DFT results

When ordered Zn1.5Cd0.5TaN3 [C2] is calculated with PET-OMAD-S (machine-learned potential) (remark: doubtful: the cell and its end members may not have kept one structure), the enthalpy of mixing ΔH_mix from the C2/m end members Cd2TaN3 and Zn2TaN3 is -36.62 meV/atom.